Calculated properties

According to r²SCAN, In1 O6 Ti3 [No. 146] has a N(E) within ~0.2 eV of EF of 0.399 states/eV per atom, an electron spin polarization in an energy window around EF of 99.62 % and a largest local spin magnetic moment μ_spin of 0.964 Bohr magnetons.
At the r²SCAN level, a sheet of ordered Hf₀.₅Ti₀.₅SeTe (isotropic in-plane strain of -1%) shows a N(E) within ~0.2 eV of EF of 0.260 states/eV per atom.
At the LDA level, ordered PtPdGe₀.₅Si₁.₅ [No. 6] (-3% (001) biaxial strain) shows a N(E) within ~0.2 eV of EF of 0.285 states/eV per atom and a mean in-plane stress σ∥ (positive = tensile) of -7.813 GPa.
According to rSCAN, Cd3BiNAs2 [P-6m2] (at 4.5 GPa) has a N(E) within ~0.2 eV of EF of 0.159 states/eV per atom.
At the GGA-PBE level, Co1 Ge1 Mn1 Ni1 [No. 216] shows a N(E) within ~0.2 eV of EF of 0.934 states/eV per atom, an average electron speed at the Fermi level of 2.879 10⁵ m/s, an electron spin polarization in an energy window around EF of -46.10 % and a largest local spin magnetic moment μ_spin of 3.224 Bohr magnetons.
According to GGA-PBE, Sc1 Ta1 Ti6 [No. 187] has a N(E) within ~0.2 eV of EF of 1.107 states/eV per atom.
At the LDA level, Co1 Ge1 Ni1 Si1 [No. 99] (-3% (100) biaxial strain) shows a N(E) within ~0.2 eV of EF of 0.500 states/eV per atom, an average electron speed at the Fermi level of 3.318 10⁵ m/s, a ΔE vs. the undeformed cell of 11.11 meV/atom and a mean in-plane stress σ∥ (positive = tensile) of -5.344 GPa.
At the r2SCAN+D3(BJ) level, Nb1 O4 W1 [No. 187] (-2% (0001) biaxial strain) shows a N(E) within ~0.2 eV of EF of 0.429 states/eV per atom.